Simulation summary

According to DFT-PBEsol, W5Pt in Cmmm has a B0 of 316 GPa.
At the DFT-PBEsol level, Ba4PTe2I in I4/mmm shows a B0 of 30 GPa.
At the PET-OMat-S (machine-learned potential) level, Al2BP2As in I-4m2 shows a B0 of 93 GPa.
According to PET-OMAD-S (machine-learned potential), TaHfSi in Fmmm has a B0 of 161 GPa.